1. surface reaction Ti(CH₃)₂_ads → Ti(CH₃)_ads + CH₃_ads on Al₃Ti(110), Al termination: rev-vdW-DF2 Ti-C distance in the transition state (breaking bond) 3.77 Å, magnitude of the transition state's imaginary frequency (rigid slab) 29 cm-1, net Bader charge on the adsorbate in the transition state -0.86 e, zero-point correction to the forward barrier -0.02 eV
2. the reaction Ti(CH3)Cl* → TiCl* + CH3* on Si-terminated C54-TiSi2(111): rev-vdW-DF2 Ti-C distance in the transition state (breaking bond) 2.80 Å, magnitude of the transition state's imaginary frequency (rigid slab) 24 cm-1, net Bader charge on the adsorbate in the transition state 0.07 e, zero-point correction to the forward barrier -0.01 eV
3. reaction Ti(cyclo[CCHCHCHCH])Cl3* → TiCl3* + cyclo[CCHCHCHCH]* on Si-terminated TiSi(210) (axes b < c < a): rev-vdW-DF2 Ti-C distance in the transition state (breaking bond) 3.80 Å, magnitude of the transition state's imaginary frequency (rigid slab) 45 cm-1, net Bader charge on the adsorbate in the transition state -1.70 e, zero-point correction to the forward barrier 0.00 eV
4. the reaction Ti(CH3)Br3* + H* → TiBr3* + CH4* on Al-terminated γ-TiAl(110): rev-vdW-DF2 (remark: a much lower path may exist) Ti-C distance in the transition state (breaking bond) 2.29 Å, C-H distance in the transition state (forming bond) 1.59 Å, magnitude of the transition state's imaginary frequency (rigid slab) 777 cm-1, net Bader charge on the adsorbate in the transition state -1.56 e, zero-point correction to the forward barrier -0.02 eV